1. NiCu4Zn4 (space group I4/mmm): r2SCAN spectral extent of optical hyperbolicity 0.00 eV, interband ε_2 averaged over 800–2500 nm 21
2. intermetallic BaIr₃Sn₂ (space group P6/mmm): r2SCAN spectral extent of optical hyperbolicity 0.00 eV, interband ε_2 averaged over 800–2500 nm 36
3. Y₂CuSe (yttrium copper selenide) (space group Cmcm): r2SCAN spectral extent of optical hyperbolicity 0.00 eV, interband ε_2 averaged over 800–2500 nm 31
4. Ni₉Sn₂S₂ (nickel tin sulfide) (space group I-4m2): r2SCAN spectral extent of optical hyperbolicity 0.00 eV, interband ε_2 averaged over 800–2500 nm 49
5. intermetallic Sr₃Ag₉Zn₂ (space group Immm): r2SCAN spectral extent of optical hyperbolicity 0.00 eV, interband ε_2 averaged over 800–2500 nm 45
6. intermetallic MgGa₃Sn (space group Pmmn): r2SCAN spectral extent of optical hyperbolicity 0.00 eV, interband ε_2 averaged over 800–2500 nm 82
7. intermetallic La₂InGa₂ (space group Cmmm): r2SCAN spectral extent of optical hyperbolicity 0.00 eV, interband ε_2 averaged over 800–2500 nm 31
8. ErAu (space group Cmcm): r2SCAN spectral extent of optical hyperbolicity 0.00 eV, interband ε_2 averaged over 800–2500 nm 42
9. Ta4CoB (space group P4/mcc): r2SCAN spectral extent of optical hyperbolicity 0.00 eV, interband ε_2 averaged over 800–2500 nm 47
10. intermetallic Rh₅Cu (space group P4/mmm): r2SCAN spectral extent of optical hyperbolicity 0.00 eV, interband ε_2 averaged over 800–2500 nm 85
11. intermetallic Sc₂MgRu (space group P4/mmm): r2SCAN spectral extent of optical hyperbolicity 0.00 eV, interband ε_2 averaged over 800–2500 nm 38
12. Zr (space group R-3m): r2SCAN spectral extent of optical hyperbolicity 0.00 eV, interband ε_2 averaged over 800–2500 nm 49
13. Ca2Cu2Ge3 (space group Cmcm): r2SCAN spectral extent of optical hyperbolicity 0.00 eV, interband ε_2 averaged over 800–2500 nm 15
14. Y2Ni3IrSi4 (space group P-4m2): r2SCAN spectral extent of optical hyperbolicity 0.00 eV, interband ε_2 averaged over 800–2500 nm 25
15. intermetallic LaNi₂Al (space group R-3m): r2SCAN spectral extent of optical hyperbolicity 0.00 eV, interband ε_2 averaged over 800–2500 nm 25
16. V2PtC (space group P63/mmc): r2SCAN spectral extent of optical hyperbolicity 0.00 eV, interband ε_2 averaged over 800–2500 nm 41